Computed values

The etch step (*N)3Si(NH2) + HF(g) + H2O(g) → (*N)3SiF + H2O(g) + NH3(g) (HF replacing NH2, with H2O as the proton's relay) on β-Si3N4(10-10) with 4.5 NH2 and 4.5 NH per nm² (1.32 nm² cell) was studied in rev-vdW-DF2//r2SCAN+rVV10 (remark: not checked against measurements; a better way to the gas may need less), where its E_des (both gaseous products together) equals 1.06 eV.